DFT results

According to LDA on r2SCAN+rVV10 geometries, La in place of Zr at the 180° domain wall on (010) in polar orthorhombic (Pca21) ZrO2 (with the tetragonal pattern kept and the polar layers in register, charge -1, defect at (0, 0, 0) of the non-polar parent's cell, one defect per 54 Å² of wall) (remark: not checked against measurements; the wall slides freely from some places; uncorrected for its images' field, which can attract the wall) has a binding energy between defect and domain wall, E_b > 0 for attraction of 0.279 eV. According to PBEsol + SOC + Landauer transport, B at the symmetric Σ9 (221)[1-10] tilt GB in Ir (fcc) (solute in interstitial positions, 1.13 per nm² of boundary area) (remark: the same calculation in r2SCAN missed its lab check on pure metals' clean boundaries; may not be converged) has an additional specific resistance due to the solute of 0.015 fΩ m², a resistance–area product (RA) of 0.686 fΩ m², an average electron reflection coefficient of 56.2 % and a Landauer conductance per unit area of 0.8195 ×10¹⁵ S/m². According to scalar-relativistic ωB97M-V, a pair of neutral Sc and Au atoms in vacuum (lowest state found, classical two-body scattering using the repulsive portion of V(R), COM collision energy) (remark: not checked against measurements) has an elastic momentum-transfer cross section Q_m at 100 eV of 4.36 Å², an elastic momentum-transfer cross section Q_m at 300 eV of 2.77 Å², an elastic momentum-transfer cross section Q_m at 1000 eV of 1.56 Å² and an elastic momentum-transfer cross section Q_m at 3000 eV of 0.829 Å². According to a mean-field microkinetic model on r2SCAN+rVV10//rev-vdW-DF2 (worse than guessing on published processes), WOF4/SiHCl3/H2 thermal ALD of WSi2 (dosed in that order) on Si-terminated t-WSi2(112) (t = tetragonal) (doses: 10 Pa for 2 s then 100 Pa for 10 s then 100 Pa for 10 s, with 5 s purges) (remark: this model missed its lab check; some by-products' volatility is assumed; saturation is unsure, as dense layers rebuild the surface; no growth of WSi2, with solid SiO2 favoured; that may be false, as this functional puts deposition too far uphill) has a net Si gain per ALD cycle at a substrate temperature of 100 °C of 0.00 atoms/nm², a net W gain per ALD cycle at a substrate temperature of 100 °C of 0.00 atoms/nm², a net Si gain per ALD cycle at a substrate temperature of 300 °C of 0.00 atoms/nm² and a net W gain per ALD cycle at a substrate temperature of 300 °C of 0.00 atoms/nm². At the rev-vdW-DF2 level, the SiH2N(C(CH3)(NCH3))(CH3) adsorbate on Si-terminated NiSi2(111) shows a net Bader charge of the adsorbate of -0.29 e, a work function change upon adsorption at one adsorbate per 1.15 nm² of -1.43 eV and a highest adsorbate normal-mode frequency (harmonic approximation) of 3081 1/cm. According to ωB97M-V//ωB97X-D3(BJ), dissociative electron capture by gaseous C4F10 to give C2F5⁻ and C2F5 (parent molecule: decafluorobutane) (remark: not checked against measurements) has a 0 K thermochemical threshold energy of 1.83 eV. According to rev-vdW-DF2, CH3C(CH2)NH2 on Ni/Si-terminated NiSi(111) (remark: this method missed its lab check on binding energies) has a ΔG of adsorption at 200 °C and a pressure of 10 Pa, harmonic adsorbate model of -0.80 eV, a ΔG of adsorption at 300 °C and a pressure of 10 Pa, harmonic adsorbate model of -0.50 eV and a ΔG of adsorption at 400 °C and a pressure of 10 Pa, harmonic adsorbate model of -0.19 eV. According to B3LYP-D4/C-PCM with no outer waters, Y(C2H5O7P2)(OH)(H2O)6⁻ (aq) (dodecahedral, singlet, ligand bound by 1 phosphoryl O, protonated at alcohol O and phosphoryl O; ligand, in any protonation state: 1-hydroxyethane-1,1-diphosphonate) has an O–H bond length for the most positively charged H of 0.971 Å, a vibrational zero-point energy of 667.1 kJ/mol and a number of atoms coordinated to Y of 8.